Computed values

| Compound | Space group | System | Method | Remark | Result |
|---|---|---|---|---|---|
| orthorhombic Cd3V2O7 | Cmc21 | - | DFT (r2SCAN) | - | max. atomic spin moment m_s 1.050 Bohr magnetons |
| tetragonal ordered Zn0.5Cd0.5O | P4/mmm | biaxially strained by +3.6% in the (100) plane, cell otherwise fixed | MACE-MPA-0 (machine-learned potential) | without LO-TO splitting | top zone-centre optical mode 384 cm^-1 |
| cubic RuSi2 | Fm-3m | - | r2SCAN+rVV10 | - | volume 14.9 Å³/atom |
| ordered GaTe0.5Se0.5 | - | two-dimensional crystal | DFT-PBEsol | doubtful | ionization potential (IP) 5.61 eV |